Calculated properties

Q: What does HSE06@PBE give for the magnesium zinc cadmium telluride Mg3ZnCd2Te6 (Cm)?
A: The computed band gap is 2.09 eV.

Q: What does GGA-PBE give for WSiGe(010) (Cmmm) (4.0 Å slab)?
A: The work function is 4.50 eV.